First-principles data

Calculations on the Ni6Ge2Si(10-10) surface (space group P-62m) (d_slab = 11.1 Å) with optPBE-vdW yield a work function of 5.02 eV. With HISS, we obtain for the arsenopyrite-type RhP2(100) surface (d_slab = 15.8 Å) an ionization potential of 5.77 eV. Calculations on the neutral point defect V_Be (12-fold site) in Be12Nb (space group I4/mmm) (52-atom host supercell, Nb-rich regime) with PBEsol yield a formation energy of 1.54 eV. With r2SCAN, we obtain for Pd3Ni (space group I4/mmm) a density of states within about 0.4 eV of the Fermi level of 1.176 states/eV per atom, a spin polarisation near the Fermi level of -58.63 % and a largest spin moment on one atom of 1.092 μB. Calculations on ordered Cs0.5K0.5TiO6I (space group C2) with LDA yield an electron effective mass of 0.76 m_e. With rVV10, we obtain for an isolated sheet of GdSI (space group Pmmn) (2L) an ionization potential of 6.51 eV. Calculations on V2Fe (space group P-3m1) with PET-OMat-S (machine-learned potential) yield an elastic constant C44 of 106.4 GPa, a Poisson's ratio (Hill average) of 0.311, a longitudinal speed of sound in a polycrystal of 6.587 km/s, a transverse speed of sound in a polycrystal of 3.453 km/s and an elastic Debye temperature of 500.0 K. With SevenNet-0 (machine-learned potential), we obtain for a neutral O vacancy (site 1 of 4) in HfSn3O8 (space group P2) (24-atom cell, from the pure elements) a formation energy of 4.31 eV. Calculations on the K3WS4(001) surface (space group I-43m) (d_slab = 15.2 Å) with HSE06 yield a calculated band gap of 0.00 eV. Calculations on the point defect As_Se (next to 1 Nb and 2 Zr) in a sheet of Zr2NbSe6 (1 out of 18) with r2SCAN yield a lattice constant a of 3.704 Å, a lattice constant b of 19.33 Å, a height between the outermost atoms of 3.242 Å, a mean distance from the doped site to its 3 nearest neighbours of 2.628 Å and a change in area per atom of 0.367 %. Calculations on Hf2Zr5MoC4N4 (space group Fmm2) (dopants close together) with PBEsol (remark: doubtful: the reference from which the result counts may be unsound) yield an interaction energy of the pair (negative for attraction) of 0.534 eV. With LDA (VWN), we obtain for the L12 TmPt3(111) surface (d_slab = 4.7 Å) (remark: doubtful) a density of states within about 0.2 eV of the Fermi level of 4.401 states/eV per atom. With r2SCAN, we obtain for Cd substituting for In in Ba5InSi2 (space group Fmmm) (1 in 4) a lattice constant a of 12.20 Å, a lattice constant b of 12.20 Å, a lattice constant c of 17.46 Å, a mean distance from the doped site to its 8 nearest neighbours of 3.763 Å and a change in volume per atom of 0.288 %. Calculations on the point defect S_N (site 2 of 2) in hexagonal Ta2N (space group P-31m) (1 out of 9) with optPBE-vdW yield a density of states within about 0.4 eV of the Fermi level of 0.433 states/eV per atom. With HSE06, we obtain for SrMg5O6 (space group C2/m) a mean distance from Mg to its 6 nearest neighbours of 2.174 Å. With HSE06, we obtain for Mo3CAs (space group Cmcm) a calculated band gap of 0.00 eV.